Relaxed structures from a DFT study of W on Si's site at the 90° Shockley partial in Si (Fd-3m)

They can include metastable forms and reference structures, such as a clean host or a free molecule. Learned potentials proposed many of the starting structures, and made any amorphous part.

The defect in the dipole's cell (Si575W, charge -1, net moment 1 μB), relaxed in r2SCAN:
576
Lattice="18.8602 -18.9094 0.0129 21.0645 18.9094 -0.0214 0 0 15.3992" pbc="T T T"
Si 19.629 -16.149 0.036
Si 21.819 -15.345 0.03
Si 15.058 -12.996 0.028
Si 21.737 -12.987 0.019
Si 17.282 -12.204 0.027
Si 23.923 -12.154 0.012
Si 10.548 -9.862 0.027
Si 17.261 -9.837 0.017
Si 23.91 -9.809 0.003
Si 19.488 -9.051 0.011
Si 12.783 -9.05 0.006
Si 19.528 -6.69 0.007
Si 8.257 -5.881 0.017
Si 15.073 -5.895 0.006
Si 34.794 -3.652 0.034
Si 8.182 -3.508 0.007
Si 15.174 -3.529 0.002
Si 3.671 -2.756 0.033
Si 17.45 -2.757 -0.002
Si 30.692 -2.609 0.014
Si 17.748 -0.408 0.006
Si 34.302 0.36 0.038
Si 20.264 2.744 -0.003
Si 33.969 2.711 0.024
Si 7.334 2.791 0.007
Si 13.742 2.892 0.013
Si 22.514 3.54 -0.005
Si 36.193 3.547 0.021
Si 15.953 3.601 0
Si 29.353 5.847 0.034
Si 16.014 5.936 0.002
Si 22.618 5.899 -0.003
Si 31.604 6.646 0.021
Si 18.226 6.704 -0.003
Si 24.862 6.678 0.002
Si 18.247 9.049 0.004
Si 24.891 9.046 0.004
Si 13.846 9.823 0.014
Si 20.453 9.846 0
Si 27.126 9.832 0.017
Si 13.812 12.154 0.041
Si 20.417 12.201 0.007
Si 27.1 12.207 0.008
Si 16.007 12.928 0.017
Si 22.625 12.993 0.004
Si 22.528 15.352 0.01
Si 18.083 16.109 0.024
Si 36.561 -0.457 0.06
Si 3.334 -0.398 0.099
Si 1.066 0.396 0.057
Si 7.623 0.428 0.081
Si 29.321 3.463 0.052
Si 13.347 0.611 0.26
W 31.802 -0.422 0.38
Si 11.133 0.616 1.257
Si 11.721 -3.423 1.81
Si 27.765 -0.447 1.832
Si 23.346 0.385 1.839
Si 10.574 2.868 1.76
Si 18.417 -12.988 1.948
Si 25.024 -12.954 1.922
Si 20.626 -12.197 1.941
Si 13.896 -9.857 1.938
Si 20.602 -9.839 1.932
Si 27.195 -9.808 1.896
Si 16.136 -9.058 1.944
Si 29.412 -9.075 1.911
Si 22.811 -9.039 1.928
Si 29.418 -6.75 1.907
Si 16.174 -6.682 1.942
Si 22.851 -6.688 1.92
Si 9.434 -6.633 1.938
Si 18.422 -5.905 1.933
Si 25.068 -5.904 1.905
Si 11.688 -5.822 1.874
Si 25.182 -3.555 1.897
Si 18.532 -3.542 1.932
Si 20.786 -2.752 1.915
Si 27.404 -2.786 1.902
Si 14.06 -2.702 1.907
Si 21.069 -0.402 1.897
Si 37.672 0.4 1.944
Si 23.63 2.737 1.904
Si 4.068 2.764 1.945
Si 16.967 2.752 1.929
Si 19.195 3.541 1.923
Si 25.923 3.485 1.899
Si 6.221 3.612 1.909
Si 12.709 3.729 1.917
Si 32.729 5.799 1.941
Si 19.297 5.896 1.923
Si 25.99 5.864 1.913
Si 12.732 6.036 1.924
Si 14.948 6.737 1.927
Si 21.521 6.694 1.921
Si 8.342 6.777 1.857
Si 28.263 9.037 1.944
Si 14.95 9.064 1.935
Si 21.554 9.055 1.927
Si 17.154 9.835 1.932
Si 23.778 9.847 1.926
Si 17.117 12.174 1.94
Si 23.751 12.212 1.932
Si 19.304 12.983 1.935
Si 25.975 13.012 1.933
Si 19.207 15.335 1.944
Si 21.389 16.144 1.934
Si 21.053 18.502 1.943
Si 16.303 -16.144 1.959
Si 18.508 -15.347 1.96
Si 13.898 -12.247 1.954
Si 9.429 -9.037 1.952
Si 31.593 -5.931 1.976
Si 31.54 -3.575 1.988
Si 4.827 -3.531 1.96
Si 33.74 -2.84 1.973
Si 7.052 -2.704 1.965
Si 14.53 -0.374 2.006
Si 4.466 0.417 2.017
Si 16.75 0.398 1.952
Si 30.437 2.547 1.959
Si 32.731 3.385 1.951
Si 28.247 6.641 1.964
Si 6.781 -0.338 2.117
Si 30.081 0.135 2.144
Si 33.434 -0.508 2.166
Si 11.23 -0.34 3.467
Si 26.591 0.351 3.7
Si 9.463 3.686 3.695
Si 26.094 -9.065 3.829
Si 26.106 -6.737 3.833
Si 12.794 -6.63 3.83
Si 28.319 -6.03 3.832
Si 21.761 -5.899 3.843
Si 28.347 -3.724 3.831
Si 21.875 -3.544 3.833
Si 24.107 -2.756 3.816
Si 10.658 -2.647 3.757
Si 24.354 -0.404 3.784
Si 20.277 2.742 3.841
Si 27.013 2.681 3.844
Si 13.682 2.781 3.823
Si 15.9 3.55 3.849
Si 22.527 3.536 3.828
Si 15.991 5.901 3.849
Si 22.63 5.901 3.838
Si 9.448 6.012 3.759
Si 18.208 6.68 3.847
Si 24.876 6.682 3.833
Si 11.641 6.779 3.843
Si 11.639 9.101 3.843
Si 24.909 9.06 3.844
Si 19.634 -16.144 3.887
Si 21.822 -15.342 3.881
Si 15.077 -12.989 3.875
Si 21.731 -12.99 3.868
Si 17.298 -12.199 3.874
Si 23.924 -12.192 3.857
Si 10.547 -9.872 3.871
Si 17.271 -9.837 3.864
Si 23.894 -9.848 3.85
Si 19.496 -9.052 3.858
Si 12.776 -9.03 3.855
Si 19.535 -6.694 3.851
Si 15.058 -5.87 3.865
Si 8.32 -5.799 3.871
Si 34.822 -3.618 3.894
Si 15.133 -3.493 3.867
Si 8.307 -3.384 3.862
Si 3.648 -2.76 3.877
Si 17.43 -2.745 3.858
Si 3.316 -0.401 3.886
Si 17.73 -0.396 3.91
Si 36.708 -0.406 3.911
Si 1.077 0.404 3.874
Si 13.43 0.424 3.899
Si 20.004 0.391 3.852
Si 34.01 2.756 3.876
Si 7.288 2.896 3.861
Si 29.36 3.364 3.913
Si 36.229 3.561 3.866
Si 29.367 5.785 3.892
Si 31.607 6.632 3.864
Si 18.238 9.028 3.85
Si 13.852 9.841 3.856
Si 20.444 9.835 3.852
Si 27.146 9.869 3.856
Si 13.832 12.171 3.867
Si 20.411 12.191 3.857
Si 27.143 12.26 3.854
Si 16.026 12.951 3.871
Si 22.616 12.988 3.855
Si 22.514 15.346 3.859
Si 18.115 16.138 3.877
Si 30.48 -2.858 3.981
Si 34.493 0.434 3.963
Si 7.69 0.605 4.133
Si 29.948 -0.6 4.464
Si 9.898 0.608 5.128
Si 27.738 -0.603 5.484
Si 10.439 2.852 5.627
Si 11.71 -3.433 5.742
Si 27.319 -2.883 5.735
Si 23.324 0.398 5.726
Si 25.887 3.52 5.744
Si 12.654 3.584 5.749
Si 8.354 6.75 5.71
Si 16.305 -16.143 5.825
Si 18.51 -15.349 5.818
Si 18.416 -12.99 5.805
Si 25.019 -12.943 5.797
Si 13.94 -12.202 5.8
Si 20.624 -12.202 5.796
Si 13.916 -9.827 5.78
Si 20.592 -9.847 5.787
Si 27.197 -9.826 5.75
Si 22.801 -9.055 5.775
Si 29.403 -9.06 5.781
Si 9.428 -9.046 5.794
Si 16.153 -9.045 5.787
Si 16.187 -6.678 5.779
Si 22.828 -6.708 5.771
Si 29.404 -6.738 5.781
Si 9.432 -6.644 5.792
Si 31.611 -5.996 5.82
Si 18.433 -5.904 5.776
Si 25.039 -5.936 5.758
Si 11.681 -5.83 5.768
Si 25.109 -3.599 5.755
Si 4.812 -3.543 5.792
Si 18.545 -3.546 5.769
Si 20.798 -2.752 5.76
Si 33.718 -2.801 5.8
Si 7.022 -2.703 5.78
Si 14.021 -2.696 5.816
Si 21.081 -0.403 5.764
Si 33.457 -0.433 5.837
Si 4.295 0.408 5.846
Si 16.595 0.402 5.835
Si 37.768 0.414 5.825
Si 16.955 2.743 5.773
Si 23.611 2.749 5.756
Si 4.067 2.774 5.797
Si 19.191 3.529 5.763
Si 32.856 3.518 5.819
Si 6.227 3.631 5.806
Si 12.7 5.929 5.753
Si 19.298 5.886 5.766
Si 25.976 5.888 5.762
Si 32.781 5.889 5.793
Si 14.912 6.698 5.77
Si 21.522 6.684 5.763
Si 28.235 6.652 5.782
Si 14.932 9.041 5.777
Si 21.555 9.046 5.771
Si 28.258 9.044 5.778
Si 17.145 9.808 5.775
Si 23.778 9.836 5.769
Si 17.123 12.149 5.779
Si 23.747 12.202 5.775
Si 19.307 12.98 5.785
Si 25.966 13.004 5.775
Si 19.22 15.337 5.796
Si 21.406 16.145 5.794
Si 21.142 18.513 5.813
Si 31.584 -3.674 5.857
Si 6.511 -0.37 5.895
Si 14.27 -0.336 5.942
Si 30.64 2.666 5.862
Si 31.251 0.357 6.143
Si 9.803 -0.373 7.316
Si 26.759 0.333 7.477
Si 10.406 -2.679 7.601
Si 24.448 -0.407 7.605
Si 27.019 2.693 7.639
Si 9.458 3.675 7.588
Si 9.438 5.997 7.637
Si 19.633 -16.149 7.749
Si 21.821 -15.347 7.737
Si 15.066 -12.997 7.734
Si 21.735 -12.989 7.723
Si 17.288 -12.202 7.73
Si 23.92 -12.16 7.714
Si 10.547 -9.86 7.724
Si 17.263 -9.836 7.719
Si 23.9 -9.818 7.704
Si 12.784 -9.05 7.706
Si 19.489 -9.051 7.712
Si 26.108 -9.037 7.676
Si 12.816 -6.664 7.68
Si 19.525 -6.691 7.707
Si 26.133 -6.697 7.684
Si 8.256 -5.879 7.715
Si 15.074 -5.895 7.706
Si 21.754 -5.901 7.698
Si 28.346 -5.931 7.702
Si 28.39 -3.585 7.7
Si 34.811 -3.642 7.699
Si 8.181 -3.506 7.706
Si 15.175 -3.529 7.702
Si 21.864 -3.542 7.693
Si 3.676 -2.755 7.739
Si 17.452 -2.757 7.696
Si 24.098 -2.751 7.677
Si 17.75 -0.408 7.701
Si 36.716 -0.413 7.739
Si 19.993 0.392 7.675
Si 34.503 0.365 7.746
Si 20.263 2.743 7.691
Si 7.332 2.791 7.707
Si 13.742 2.891 7.709
Si 29.327 3.439 7.706
Si 22.512 3.539 7.681
Si 36.216 3.547 7.739
Si 15.953 3.599 7.694
Si 29.355 5.836 7.703
Si 16.015 5.934 7.693
Si 22.617 5.899 7.691
Si 31.604 6.648 7.711
Si 11.644 6.738 7.674
Si 18.229 6.694 7.692
Si 24.86 6.679 7.688
Si 18.253 9.036 7.695
Si 24.89 9.047 7.697
Si 11.643 9.06 7.677
Si 13.851 9.817 7.709
Si 20.457 9.842 7.698
Si 27.123 9.837 7.7
Si 13.829 12.149 7.733
Si 20.424 12.198 7.707
Si 27.098 12.211 7.7
Si 16.024 12.93 7.695
Si 22.63 12.993 7.706
Si 22.535 15.352 7.716
Si 18.104 16.13 7.716
Si 30.605 -2.865 7.821
Si 3.344 -0.396 7.822
Si 1.083 0.399 7.803
Si 7.616 0.428 7.784
Si 34.006 2.705 7.752
Si 13.348 0.609 7.958
Si 31.142 -0.621 8.324
Si 11.133 0.614 8.954
Si 11.722 -3.421 9.508
Si 33.292 -0.622 9.481
Si 27.579 -0.42 9.517
Si 23.325 0.39 9.54
Si 10.575 2.865 9.459
Si 25.02 -12.96 9.625
Si 20.621 -12.202 9.645
Si 13.89 -9.864 9.64
Si 20.596 -9.844 9.635
Si 27.186 -9.821 9.598
Si 16.131 -9.064 9.645
Si 29.404 -9.1 9.613
Si 9.427 -9.032 9.647
Si 22.805 -9.043 9.63
Si 29.401 -6.781 9.613
Si 16.17 -6.687 9.643
Si 22.84 -6.692 9.623
Si 9.434 -6.63 9.635
Si 18.419 -5.908 9.634
Si 25.055 -5.907 9.61
Si 11.688 -5.82 9.573
Si 25.151 -3.554 9.606
Si 18.527 -3.544 9.633
Si 33.748 -2.915 9.641
Si 20.781 -2.753 9.618
Si 27.367 -2.782 9.628
Si 14.062 -2.7 9.606
Si 21.055 -0.401 9.598
Si 23.614 2.741 9.597
Si 16.969 2.753 9.626
Si 19.198 3.54 9.622
Si 25.9 3.499 9.582
Si 6.22 3.607 9.613
Si 12.71 3.726 9.615
Si 32.711 5.797 9.637
Si 19.299 5.895 9.622
Si 25.98 5.876 9.604
Si 12.734 6.032 9.621
Si 14.952 6.725 9.62
Si 21.523 6.692 9.62
Si 28.234 6.662 9.628
Si 8.339 6.766 9.558
Si 14.958 9.048 9.626
Si 21.555 9.052 9.626
Si 28.257 9.052 9.624
Si 17.16 9.819 9.617
Si 23.779 9.844 9.625
Si 17.128 12.154 9.617
Si 23.752 12.209 9.634
Si 19.308 12.982 9.632
Si 25.975 13.008 9.633
Si 19.207 15.335 9.64
Si 21.39 16.142 9.639
Si 16.298 -16.16 9.684
Si 18.502 -15.354 9.672
Si 18.411 -12.995 9.654
Si 13.887 -12.258 9.655
Si 31.598 -6.031 9.695
Si 31.578 -3.71 9.749
Si 4.828 -3.534 9.665
Si 7.053 -2.705 9.668
Si 14.535 -0.372 9.704
Si 4.467 0.414 9.738
Si 16.756 0.399 9.651
Si 37.641 0.383 9.72
Si 30.357 2.665 9.696
Si 4.068 2.76 9.651
Si 32.713 3.377 9.657
Si 21.036 18.497 9.686
Si 6.782 -0.34 9.825
Si 29.764 0.359 9.899
Si 11.233 -0.341 11.165
Si 26.523 0.381 11.434
Si 9.465 3.68 11.395
Si 26.091 -9.066 11.53
Si 26.102 -6.737 11.534
Si 12.794 -6.628 11.529
Si 28.317 -6.032 11.533
Si 21.752 -5.905 11.548
Si 28.355 -3.72 11.535
Si 21.863 -3.549 11.539
Si 24.091 -2.755 11.529
Si 10.659 -2.647 11.457
Si 24.307 -0.399 11.501
Si 20.276 2.744 11.544
Si 26.959 2.718 11.542
Si 13.685 2.781 11.523
Si 15.904 3.549 11.549
Si 22.526 3.537 11.532
Si 15.993 5.9 11.55
Si 22.629 5.901 11.54
Si 9.447 6.004 11.46
Si 18.209 6.682 11.547
Si 24.875 6.683 11.536
Si 11.64 6.766 11.543
Si 11.637 9.084 11.545
Si 24.908 9.06 11.545
Si 16.031 12.898 11.545
Si 19.631 -16.152 11.595
Si 21.819 -15.346 11.585
Si 15.04 -13.033 11.578
Si 21.727 -12.994 11.57
Si 17.268 -12.228 11.575
Si 23.92 -12.195 11.559
Si 10.543 -9.864 11.569
Si 17.256 -9.858 11.565
Si 23.891 -9.85 11.551
Si 19.483 -9.066 11.56
Si 12.773 -9.028 11.554
Si 19.526 -6.703 11.553
Si 15.057 -5.869 11.565
Si 8.321 -5.801 11.571
Si 34.835 -3.686 11.558
Si 15.133 -3.492 11.568
Si 8.309 -3.386 11.563
Si 3.645 -2.767 11.581
Si 17.429 -2.743 11.56
Si 3.303 -0.409 11.604
Si 17.732 -0.394 11.614
Si 36.446 -0.445 11.591
Si 34.067 0.267 11.604
Si 1.055 0.395 11.605
Si 13.433 0.424 11.597
Si 20.007 0.392 11.561
Si 33.922 2.661 11.581
Si 7.291 2.891 11.563
Si 29.262 3.5 11.602
Si 36.16 3.501 11.57
Si 29.328 5.873 11.578
Si 31.595 6.643 11.561
Si 18.236 9.032 11.551
Si 13.86 9.79 11.556
Si 20.443 9.833 11.552
Si 27.147 9.864 11.554
Si 13.846 12.104 11.579
Si 20.407 12.19 11.559
Si 27.144 12.255 11.553
Si 22.613 12.984 11.558
Si 22.508 15.342 11.563
Si 18.094 16.133 11.563
Si 30.505 -2.885 11.684
Si 7.7 0.602 11.835
Si 29.93 -0.608 12.046
Si 9.905 0.606 12.829
Si 27.733 -0.603 13.159
Si 10.443 2.851 13.329
Si 27.192 -9.833 13.449
Si 11.711 -3.432 13.442
Si 27.335 -2.885 13.446
Si 8.351 6.744 13.409
Si 16.268 -16.171 13.518
Si 18.481 -15.368 13.512
Si 18.4 -13.006 13.502
Si 25.018 -12.946 13.496
Si 13.918 -12.214 13.497
Si 20.611 -12.212 13.495
Si 20.588 -9.854 13.487
Si 13.907 -9.835 13.478
Si 16.145 -9.052 13.486
Si 22.798 -9.058 13.475
Si 29.396 -9.075 13.479
Si 9.427 -9.045 13.498
Si 29.398 -6.756 13.479
Si 16.183 -6.683 13.479
Si 22.83 -6.71 13.472
Si 9.433 -6.644 13.493
Si 31.604 -6.043 13.501
Si 18.43 -5.907 13.477
Si 25.042 -5.933 13.46
Si 11.681 -5.829 13.468
Si 4.813 -3.55 13.493
Si 25.12 -3.597 13.455
Si 18.542 -3.547 13.472
Si 33.744 -2.939 13.469
Si 20.795 -2.752 13.468
Si 7.023 -2.708 13.48
Si 14.021 -2.695 13.516
Si 21.082 -0.403 13.479
Si 4.308 0.407 13.542
Si 16.595 0.405 13.538
Si 23.327 0.399 13.46
Si 37.586 0.366 13.504
Si 16.956 2.747 13.477
Si 4.071 2.771 13.495
Si 23.604 2.751 13.467
Si 30.497 2.799 13.513
Si 19.192 3.534 13.467
Si 25.875 3.527 13.469
Si 32.783 3.499 13.501
Si 6.228 3.628 13.506
Si 12.657 3.582 13.45
Si 12.701 5.927 13.455
Si 19.296 5.892 13.471
Si 25.971 5.894 13.472
Si 32.757 5.876 13.49
Si 14.915 6.69 13.476
Si 21.524 6.685 13.467
Si 28.225 6.672 13.507
Si 14.934 9.029 13.49
Si 21.554 9.046 13.474
Si 28.254 9.055 13.488
Si 17.141 9.812 13.479
Si 23.779 9.833 13.473
Si 17.11 12.153 13.489
Si 23.747 12.198 13.476
Si 19.295 12.98 13.485
Si 25.968 12.995 13.477
Si 19.2 15.338 13.491
Si 21.385 16.144 13.491
Si 21.031 18.501 13.504
Si 31.579 -3.739 13.565
Si 33.172 -0.675 13.633
Si 6.519 -0.374 13.594
Si 14.27 -0.334 13.643
Si 30.843 0.506 13.833
Si 9.808 -0.373 15.015
Si 26.843 0.319 15.213
Si 10.407 -2.68 15.301
Si 24.501 -0.408 15.32
Si 9.46 3.676 15.287
Si 9.438 5.998 15.337
Si 26.12 -9.018 15.373
Si 12.816 -6.664 15.379
Si 26.164 -6.672 15.38
Si 21.758 -5.899 15.398
Si 28.38 -5.883 15.392
Si 21.874 -3.54 15.394
Si 28.504 -3.524 15.381
Si 24.113 -2.749 15.379
Si 19.99 0.394 15.383
Si 27.033 2.689 15.351
Si 11.643 6.739 15.375
Si 11.641 9.061 15.378
